First-principles data

Crystal; Space group; System; Method; Result
Pt2Ni3Al5; P4/mmm; (101) surface, 8.7 Å film; DFT (r2SCAN); "mean nearest-neighbor separation 2.453 Å; film thickness t from the outermost nuclear positions 8.184 Å; minimum interatomic distance 2.360 Å"
sodium tetraiodoaluminate(100) surface; I-4, tetragonal; film 10.7 angstroms in thickness; DFT (PBEsol); E_vac − E_CBM 2.67 eV